Calculated properties

Calculations on TiAuIn (space group Cmcm) with SG4 yield a mean atomic volume of 18.0 Å³/atom.